{"compound": "(010)-oriented GaIn2P2As surface", "space_group": "Imm2", "system": "thickness t = 6.1 Å", "method": "r²SCAN", "specific surface energy [J/m^2]": 0.80}